First-principles data

We ran r2SCAN on 4H-ZnS in P63mc (temperature: 300) and found that its lattice thermal conductivity along c at 300 K by the Boltzmann equation in r2SCAN is 30.05 W/(m K). Experiment gives ZnS (zincblende, F-43m) a thermal conductivity of 0.264 W/(cm K) (273 K).